NiRh4Ge2 (R-3m) by r2SCAN meta-GGA -> formation energy from the elements -0.40 eV/atom